Calculated properties

HSE06 predicts that InAl₃N₃As [P3m1] has a N(E) within ~0.2 eV of EF of 0.078 states/eV per atom.

vdW-DF3-opt1 gives MgIn₂SnN₄ [Pmm2] (remark: doubtful: it includes the strain energy of another functional's geometry) an E_f of -0.19 eV/atom.

In the lab, Y2BiO2 (I4/mmm) at ambient pressure shows a band gap of 0 eV (a metal, no gap). HSE06 gives Y2BiO2 [I4/mmm] (at 2.5 GPa) a theoretical E_gap of 0.00 eV.

rVV10 gives C₃H₅N₉ [P1̄] an electron effective mass m* of 2.43 m₀.

SOGGA predicts that Mg5ZnS2Te4 [P3m1] has an electron effective mass m* of 0.19 m₀.

GW (G0W0@PBEsol) gives WMoAs2Br2 [P3m1] (-1% biaxial strain in the (0001) plane) a theoretical smallest valence-to-conduction band gap at the same k-point of 1.247 eV.

rVV10 predicts that C38H22 [P21/c] (at 1 GPa) (remark: doubtful: two programs disagree under rVV10) has an electron effective mass m* of 2.84 m₀.

r2SCAN+D3(BJ) predicts that Ag₅Li₃ [P4/mmm] has a cell volume per atom of 17.0 Å³ per atom.

r²SCAN predicts that Cs₂RbCrF₆ [Fm3̄m] has a GH of 17.07 GPa, an aggregate Young's modulus Y (VRH) of 44.72 GPa, an elastic stiffness coefficient c11 of 81.78 GPa, an elastic stiffness coefficient c12 of 17.79 GPa, an elastic stiffness coefficient c44 of 10.90 GPa and a highest spin moment of any atom of 2.552 μB.

r²SCAN gives Mg₆GeO₈ [Fm3̄m] (-1.6% biaxial strain parallel to (001)) an electron effective mass m* of 0.38 m₀.

PBEsol gives Ca₂Cu₂ZnO₂S₂ [I4/mmm] an E_f of -1.51 eV/atom.

LDA predicts that LaFe₂Sn [P6₃/mmc] has an elastic stiffness coefficient c13 of 52.63 GPa, an elastic stiffness coefficient c33 of 101.9 GPa, an elastic stiffness coefficient c44 of 31.22 GPa, a highest spin moment of any atom of 1.627 μB, a magnetocrystalline anisotropy per atom (positive favours an easy axis over an easy plane) of 0.108 meV atom⁻¹ and a magnetocrystalline anisotropy energy per unit volume (positive values favor an easy axis) of 0.870 MJ/m³.

r²SCAN gives Ti₂Nb₃Ru₅ [P4/mmm] (+4.5% shear deformation between [001] and [110]) a N(E) within ~0.2 eV of EF of 0.866 states/eV per atom, a strain-induced change in total energy of 7.613 meV atom⁻¹ and a shear stress τ of 3.651 GPa.

WC predicts that InMnAu₂ [Fm3̄m] has an E_f of -0.07 eV/atom.

rSCAN predicts that a sheet of Zr3TeSeS4 (remark: doubtful) has an electron effective mass m* of 0.50 m₀.

r²SCAN gives Hg₈SeTe₇ [Pmm2] a unit-cell edge length a of 4.625 Å, a b lattice parameter of 9.252 Å, a unit-cell parameter c of 12.99 Å, a crystal density of 7.696 g/cc and a mean nearest-neighbour (NN) spacing of 2.804 Å.